First-principles data

* gaseous AlCl2(NSi2H6)⁻, doublet, anion of: dichloro(disilylamido)aluminium: ωB97X-D3(BJ) zero-point energy 1.639 eV
* gaseous TaF3(NH2), name: amidotrifluorotantalum: ωB97X-D3(BJ) zero-point energy 0.840 eV, lowest harmonic wavenumber 110 cm-1, highest harmonic wavenumber 3662 cm-1